A neutral hafnium monovacancy (V_Hf) in HfTa₅N₆ in P3̄m1, no. 164 (48-atom cell, from the pure elements) was studied in HSE06 (remark: doubtful: it includes the strain energy of another functional's geometry), where its formation energy equals 2.17 eV.
Within PBEsol, a bismuth atom occupying a sulfur lattice site (Bi_S) in beta-mercury sulfide in F4̄3m, no. 216 (1 in 16) is found to have a theoretical energy separation between the highest filled and lowest empty states of 0.000 eV.